DFT results

Task: estimate the HSE06 hybrid DFT result for an As_Si-Sc_Si pair in 4H-silicon carbide (4H polytype, charge +1, spin 1/2, on the hexagonal site of Si and the quasi-cubic site of Si, about Cs symmetry, nucleus: Si with 4 C at 1.86 to 1.90 Å, 1.88 Å from the atom with the most spin) (remark: the isotropic part lacks core polarization).
Answer: isotropic ²⁹Si hyperfine coupling a 27.8 MHz and axial ²⁹Si hyperfine coupling b (A∥ = a + 2b) 0.49 MHz

Q: What does ωB97M(2) with measured sublimation enthalpies give for the reaction Pt(CH3)3Cp(g) + 71/4 O3(g) → Pt(s) + 8 CO2(g) + 21/4 H2(g) + 71/4 O2(g) + 7/4 H2O(g) (remark: the same calculation in ωB97M-V missed its lab check)?
A: The reaction enthalpy at 298 K is -71.41 eV.

Task: estimate the optB88-vdW//rev-vdW-DF2 result for the reaction 3 HfCpCl3(g) + 5 NH3(g) → Hf3N4(s) + 3 CpH(g) + 3/2 H2(g) + 1/2 N2(g) + 9 HCl(g) (remark: this method missed its lab check, putting depositions too far uphill).
Answer: electronic reaction energy 9.01 eV, reaction free energy with each gas at 1 bar (200 °C) 4.39 eV, reaction free energy with each gas at 1 bar (300 °C) 3.72 eV and reaction free energy with each gas at 1 bar (400 °C) 3.04 eV

Task: estimate the r2SCAN meta-GGA result for C diffusion along the Σ7 (321)[-111] symmetric tilt grain boundary in fcc Ir (remark: this method missed its lab check).
Answer: activation energy including any defect formation (along [-111]) 0.69 eV, activation energy including any defect formation (along [1-45]) 1.12 eV, activation energy in the easiest direction minus the bulk's -0.86 eV and activation energy in the easiest direction minus the bulk's, plus the segregation energy -2.30 eV

Task: estimate the HSE06 hybrid DFT result for an Al_Zr-Si_Zr pair in monoclinic zirconium dioxide [P21/c] (charge 0, spin 1/2, about C1 symmetry, nucleus: Al with 6 O at 1.87 to 2.02 Å, part of the defect, 4.98 Å from the atom with the most spin) (remark: a lower, rearranged state exists; the isotropic part lacks core polarization).
Answer: principal ²⁷Al hyperfine value (smallest in size) -0.26 MHz, principal ²⁷Al hyperfine value (middle in size) -0.28 MHz and principal ²⁷Al hyperfine value (largest in size) 0.66 MHz

Q: What does DFT (PBEsol) give for Fe in the symmetric tilt Σ3(111)/[1-10] GB of fcc Cu (one solute atom per 0.66 nm²) (remark: the same calculation in r2SCAN missed its lab check)?
A: The segregation energy from a substitutional site in bulk Cu (negative if bound) (most stable site) is 0.01 eV.

Q: What does HSE06 on r2SCAN geometries give for an O atom (bonded to 3 In and 1 Zn; 3.09 Å from the defect) at an O vacancy (charge +2; the missing O was bonded to 3 In; nearest metals In at 1.9 Å, In at 2.2 Å, In at 2.5 Å, In at 3.0 Å and In at 3.2 Å) in amorphous ternary oxide containing indium and zinc in a mole ratio of 2 to 1 (remark: such values missed their lab check; a learned potential made the glass; the sign means little, as η is near 1)?
A: The quadrupole coupling C_Q of ¹⁷O is 3.41 MHz.

Q: What does LAK on r2SCAN geometries give for an O atom (bonded to 2 In and 2 Zn; to 2 In and 1 Zn without the defect; 2.78 Å from the defect) at interstitial H (charge -1; as a hydroxyl; nearest metals Zn at 2.2 Å, In at 2.4 Å, In at 2.6 Å, Zn at 2.7 Å and Zn at 2.8 Å) in amorphous mixed oxide of indium, gallium and zinc in the atomic proportions 2:1:3 (remark: such values missed their lab check; a learned potential made the glass; it may ionize in a larger cell; metals trap two of the electrons, and in HSE06 such forms are almost never as stable as charge +1)?
A: The quadrupole coupling C_Q of ¹⁷O is 2.92 MHz.